{"formula": "orthorhombic CrVO4", "xc": "PBEsol, on the structure from r2SCAN+U", "PBEsol high-frequency dielectric constant": 6.97}
{"formula": "monoclinic RbO3", "sg": "No. 14", "xc": "PBEsol, on the structure from r2SCAN", "PBEsol high-frequency dielectric constant": 2.58}
{"formula": "LiBC", "sg": "P63/mmc", "xc": "PBEsol, on the structure from HSE06", "PBEsol high-frequency dielectric constant": 11.89}
{"formula": "monoclinic Sr3Al2As4", "sg": "No. 15", "xc": "PBEsol, on the structure from r2SCANh", "PBEsol high-frequency dielectric constant": 9.50}